Re_4/WC(0001)-W (clean surface, W-terminated), without surface reaction
functional: DFT-PBEsol
remark: the same calculation in r2SCAN+rVV10 missed its lab check
energy change on going from the flat-lying to the heaped or upright form: 1.71 eV

Fe6 cluster adsorbed on clean GaAs(110), without surface reaction
functional: HSE06+D3(BJ)//r²SCAN+rVV10
remark: the same calculation in r2SCAN+rVV10 missed its lab check; a larger cell may hold a lower, longer shape; rests on an intact structure that is metastable against reacting with the surface; the program warned about an electronic state; the flat form may be barely stable, or a saddle; its magnetic state differs between methods; the flat form isn't level
energy change on going from the flat-lying to the heaped or upright form: -0.24 eV